## α-In2Se3-structured Ga2S3 single layer, at -1% biaxial strain, uniform polarization reversal at fixed lattice, starting with the fourfold metal below and sixfold above, s is the path length over all atoms
r2SCAN+rVV10 results
remark: not checked against measurements
change in electrostatic potential from the vacuum below to the vacuum above at s = 0.34 Å along the path: -1.57 V
change in electrostatic potential from the vacuum below to the vacuum above at s = 0.68 Å along the path: -1.39 V
change in electrostatic potential from the vacuum below to the vacuum above at s = 1.02 Å along the path: -1.10 V
change in electrostatic potential from the vacuum below to the vacuum above at s = 1.35 Å along the path: -0.72 V
change in electrostatic potential from the vacuum below to the vacuum above at s = 1.67 Å along the path: -0.33 V
change in electrostatic potential from the vacuum below to the vacuum above at s = 1.96 Å along the path: 0.01 V